Simulation summary

Q: What does optB86b-vdW give for Pd1 V1 (P4/nmm, #129) (remark: doubtful)?
A: The mean Fermi velocity is 2.781 10⁵ m/s.

Task: estimate the r2SCAN result for KErTe2 (R-3m).
Answer: mean Fermi velocity 0.755 10⁵ m/s, spin polarisation near the Fermi level -83.40 % and largest spin moment on one atom 2.687 μB

Task: estimate the PBEsol result for Fe3Ni (Immm).
Answer: mean Fermi velocity 2.629 10⁵ m/s, spin polarisation near the Fermi level -57.98 % and largest spin moment on one atom 2.617 μB

Task: estimate the BEEF-vdW result for Ag1 Cu1 La1 Y1 (P4mm, #99) (remark: doubtful).
Answer: mean Fermi velocity 3.585 10⁵ m/s